Calculated properties

Mg2SnGeO6 in C2/m, #12 | r2SCAN+D3(BJ)-ATM (remark: doubtful: it includes the strain energy of another functional's geometry) | formation energy from the elements -2.2 eV atom⁻¹
BN in F-43m, +0.5% biaxial strain in the (111) plane | r²SCAN | strain energy 0.843 meV atom⁻¹ | mean in-plane normal stress in the tension-positive convention 5.262 GPa
ZrPtPd2 in P4/mmm, #123 | r²SCAN (remark: doubtful: the average over energy may be far from the value at the Fermi level itself, and can even change the other way) | density of electronic states g(E) within roughly 0.2 eV on either side of the Fermi level 0.267 states/eV per atom | avg. Fermi velocity vF 3.063 10⁵ m/s
ZrPt2 in Immm, #71 | GGA-PBEsol (remark: without LO-TO splitting) | highest-frequency Γ mode without LO–TO splitting 168 cm⁻¹
ordered SiTe1.5S0.5 in C2, #5 | PET-MAD-S 1.6 (machine-learned potential) | Tr(κL)/3 at 300 K 3.678 W/(m K) | lattice thermal conductivity (κxx + κyy + κzz)/3 at 300 K with one isotope per element 3.784 W/(m K)
Ga3P2As in P3m1, on the lattice of Al3P2As | GGA-PBEsol | average nearest-neighbor distance ⟨dNN⟩ 2.379 Å | average distance from the Ga site to its 4 nearest neighbors 2.398 Å
Co2HfV in P4/mmm, #123 | HSE | cell volume per atom 14 A^3/atom
Hg2ZnSSe2 in P3m1 | r²SCAN | cell volume per atom 26 A^3/atom